First-principles data

With DFT-r2SCAN, we obtain for MgZn3O4 (space group Cmmm) (-2.4% uniaxial strain along [100]) a maximum first-shell O–neighbour separation r_max of 2.190 angstrom and an average transverse strain of 0.731 %.
With DFT-PBEsol, we obtain for cubic NaLi2P (space group Fm-3m) a lowest zone-center optical phonon frequency (negative if imaginary) of 192.4 cm-1, a direction-averaged optical dielectric constant of 6.949, a mean long-wavelength refractive index of 2.636 and a birefringence (ne − no) of 0.000.